Computed values

| formula | space group | method | result |
|---|---|---|---|
| La2Ni3ZnGa4 | P-4m2 | DFT (r2SCAN) | shortest Ni–Ga distance 2.42 Å; shortest Zn–Ga distance 2.50 Å; shortest La–Ga distance 3.22 Å |
| RbK2CdF5 | #71 | DFT (r2SCAN) | per-atom electron population of the occupied F(2p) states 5.8; fluorine 2p band centre (filled states only, valence band top at zero) -1.50 eV |